diamond cubic Si (space group Fd-3m), B on Si's site next to interstitial Li, charge 0, C3v symmetry, local vibrational mode: the highest of 2, mainly a stretch of Si-B | r2SCAN | ¹¹B→¹⁰B isotope shift of the harmonic frequency for the defect's B atom 26.3 cm-1 | harmonic frequency shift on replacing the defect's ⁷Li with ⁶Li 3.2 cm-1 | ²⁸Si→³⁰Si isotope shift of the harmonic frequency for one Si atom 2.09 Å from the defect's B -2.0 cm-1
α-Al2O3 (space group R-3c), substitutional carbon on the aluminum site neighboring an oxygen self-interstitial, charge +2, C1 symmetry, local vibrational mode: the highest of 5 | r2SCAN (remark: its lab check passed, but had no case like this) | harmonic vibrational frequency shift on substituting ¹³C for the defect's ¹²C -32.2 cm-1 | ν_harm(¹⁸O) − ν_harm(¹⁶O) for isotopic substitution of the defect O -1.2 cm-1 | Δω_harm (¹⁶O → ¹⁸O at an O site 1.37 Å from the defect C) -7.4 cm-1
β-N4Si3, substitutional boron on the silicon site neighboring substitutional carbon on the silicon site, charge 0, C1 symmetry, local vibrational mode: the 3rd highest of 5, in a phonon gap | r2SCAN (remark: its lab check passed, but had no case like this) | ¹¹B→¹⁰B isotope shift of the harmonic frequency for the defect's B atom 3.9 cm-1
quartz (O2Si) (space group P3221), vacancy on the oxygen sublattice neighboring a hydrogen interstitial defect, charge -1, C1 symmetry, local vibrational mode: the highest of 2, mainly a stretch of Si-H | r2SCAN | change in harmonic wavenumber upon deuteration at the defect's H site -557.3 cm-1 | harmonic isotopic frequency ratio ω_H/ωD (D substituted for the H atom of the defect) 1.392 | ²⁸Si→³⁰Si isotope shift of the harmonic frequency for one Si atom 1.53 Å from the defect's H -1.5 cm-1
monoclinic HfO2 (space group P21/c), hydrogen interstitial defect neighboring an oxygen self-interstitial, charge +1, at a 3-fold site of O, C1 symmetry, local vibrational mode: the 2nd highest of 4, a bend or wag of H across its bond to O | r2SCAN | Δω_harm (¹⁶O → ¹⁸O at an O site 0.97 Å from the defect H) -4.0 cm-1
bixbyite In2O3 (space group Ia-3), nitrogen interstitial defect, charge +3, C2 symmetry, local vibrational mode: the highest of 3 | r2SCAN (remark: its lab check passed, but had no case like this) | harmonic ¹⁴N → ¹⁵N isotope shift for the defect N atom -22.3 cm-1
beta-Ga2O3 (space group C2/m), substitutional silicon on the gallium site neighboring a hydrogen interstitial defect, charge 0, at a 4-fold site of Ga, C1 symmetry, local vibrational mode: the 4th highest of 5, mainly a stretch of O-Si | r2SCAN (remark: its lab check passed, but had no case like this; may lie within the host's longitudinal optical band) | isotopic shift Δν in the harmonic approximation (³⁰Si relative to ²⁸Si at the Si atom of the defect) -6.6 cm-1 | Δω_harm (¹⁶O → ¹⁸O at an O site 1.70 Å from the defect Si) -16.8 cm-1
4H-CSi, substitutional fluorine on the carbon site neighboring substitutional gallium on the silicon site, 4H polytype, charge 0, Cs symmetry, local vibrational mode: the only one, mainly a stretch of Si-F, in a phonon gap | r2SCAN (remark: its lab check passed, but had no case like this) | ²⁸Si→³⁰Si isotope shift of the harmonic frequency for one Si atom 1.65 Å from the defect's F -7.5 cm-1